Pb$_5$Te$_7$(111) (#12) / r2SCAN+rVV10 / E$_{surf}$ 0.18 J m-2
Ba$_7$CaW$_8$O$_{32}$ (#82) / B3LYP / theoretical band gap 6.52 eV
MnPt$_5$ (#12) / DFT-r2SCAN / theoretical band gap 0.00 eV
platinum tin rhenium sulfide (Pt7Sn8ReS8) (P1) / DFT-r2SCAN / bulk modulus 121 GPa
Ba2InTaO6 (Fm-3m), gap: HSE06 / the Bethe-Salpeter equation (on r2SCAN's bands, from HSE06's gap) / first bright exciton energy (based on the HSE06 gap) 5.29 eV
Zn$_2$ScSbO$_6$ (#146) / DFT-r2SCAN / mean atomic volume 11.2 Å3/atom
KPr$_2$Te$_3$ (#164) / r2SCAN+rVV10 / bulk modulus 37 GPa
BaCu$_2$Ga$_2$ (#15) / DFT-r2SCAN / bulk modulus 62 GPa
Ti2Nb3Mo4 (I4/mmm) / DFT-r2SCAN / bulk modulus 192 GPa
La2Pt6Al (P-3m1) / DFT-r2SCAN / ρ 14.32 g/cc / energy relative to the most stable decomposition products 15 meV atom⁻¹ / E$_{coh}$ per atom 6.17 eV/atom / D(E$_F$) 0.27 per eV per atom
ThSnSe(001) (#129) / the study of adsorption in HSE06+D4 (starting from r2SCAN+rVV10's structures) / O adsorption energy (HSE06+D4) 0.36 eV
Zn$_3$WO$_6$ (#146) / DFT-r2SCAN / bulk modulus 142 GPa
Sr$_5$Rh$_{14}$B$_{10}$ (#69) / DFT-r2SCAN / elastic shear modulus 98 GPa / E 250 GPa
Cs$_3$(CO$_3$)Cl (#167) / r2SCAN+rVV10 / mean atomic volume 25.7 Å3/atom
PrTh (#166) / r2SCAN+D4 / elastic shear modulus 19 GPa / E 50 GPa
Ca$_4$GeN$_4$ (#14), Fe$_{\mathrm{i}}$ defect / the study of a defect (r2SCAN, against HSE06's band edges) / defect formation energy at mid-gap under the most favorable growth conditions 2.30 eV / midgap interstitial formation energy E$_{form}$ relative to the elemental phase 1.85 eV